Calculated properties

When the (001) surface plane of monoclinic Fe2La2Si2C (space group C2/m) (terminated by La over Si) is calculated with r2SCAN meta-GGA, the scalar surface stress ½ Tr f (positive if tensile) is 0.9 N/m. We ran r2SCAN meta-GGA on the (211) surface plane of cubic Hg4Ni (space group Im-3m) (terminated by half a layer of Hg over NiHg2) and found that its scalar surface stress ½ Tr f (positive if tensile) is 0.6 N/m. We ran r2SCAN+rVV10 on the (110) surface plane of triclinic C22H20CuN4O6 (space group P-1) (terminated by H (out of C2H) over 2 H (out of C2H3), C (out of CH2), H (out of OH2), OH (out of OH2), C, C, H, O, 2 H (out of CH2), C2H (out of C2H3), C2H, 2 C (out of C2H) and CN) and found that its scalar surface stress ½ Tr f (positive if tensile) is -0.1 N/m. We ran r2SCAN meta-GGA on the (10-1) surface plane of monoclinic Nb2TaC3 (space group C2/m) (terminated by Nb2TaC3 over Nb2TaC3) and found that its scalar surface stress ½ Tr f (positive if tensile) is 4.3 N/m. When the (010) surface plane of orthorhombic Mo2B3 (space group Cmcm) (terminated by Mo over B) is calculated with r2SCAN meta-GGA, the scalar surface stress ½ Tr f (positive if tensile) is 2.1 N/m. We ran r2SCAN+rVV10 on the (10-1) surface of In6Se7 (space group P21/m) (ending in Se over Se and In) and found that its scalar surface stress ½ Tr f (positive if tensile) is 0.0 N/m. When the (101) surface plane of tetragonal Cr2ThGe2 (space group I4/mmm) (terminated by Ge over Cr) is calculated with r2SCAN meta-GGA, the scalar surface stress ½ Tr f (positive if tensile) is 1.0 N/m. We ran r2SCAN meta-GGA on the (001) surface plane of tetragonal Co2ErSi2 (space group I4/mmm) (terminated by half a layer of Er over Si) and found that its scalar surface stress ½ Tr f (positive if tensile) is 0.9 N/m. We ran r2SCAN meta-GGA on the (110) surface plane of cubic Ba14LiNa14N6 (space group Fm-3m) (terminated by half a layer of Na over 2 Ba, half a layer of Na, 2 Ba, half a layer of Na and 2 N) and found that its scalar surface stress ½ Tr f (positive if tensile) is 0.1 N/m. When the (0001) surface plane of rhombohedral BiTlTe2 (space group R-3m) (terminated by half a layer of Tl over Te) is calculated with r2SCAN+rVV10, the scalar surface stress ½ Tr f (positive if tensile) is 0.4 N/m. We ran r2SCAN meta-GGA on the (101) surface plane of TiNiSi-type CoMnSi (terminated by MnSi over Mn) and found that its scalar surface stress ½ Tr f (positive if tensile) is 0.0 N/m. We ran r2SCAN meta-GGA on the (10-10) surface plane of hexagonal Zn3NiY3Ge2 (space group P-62m) (terminated by Y over Ge) and found that its scalar surface stress ½ Tr f (positive if tensile) is 1.1 N/m. We ran r2SCAN meta-GGA on the (001) surface of Ba2VN3 (space group Cmce) (ending in N over Ba) and found that its scalar surface stress ½ Tr f (positive if tensile) is 1.3 N/m. We ran r2SCAN meta-GGA on the (011) surface plane of triclinic Eu2CuS2O14Te2 (space group P-1) (terminated by half a layer of O over O, half a layer of S, O, half a layer of O and Eu) and found that its scalar surface stress ½ Tr f (positive if tensile) is 0.2 N/m. When the (100) surface of MgZnSe2 (space group Pmn21) (ending in MgZnSe2 over MgZnSe2) is calculated with r2SCAN+rVV10, the scalar surface stress ½ Tr f (positive if tensile) is 0.3 N/m. When the (3-2-12) surface of CaBi3O6 (space group R-3) (ending in half a plane of O over 2 O (out of 3 O), O (out of 3 O), half a plane of O and O) is calculated with r2SCAN meta-GGA, the scalar surface stress ½ Tr f (positive if tensile) is -0.3 N/m.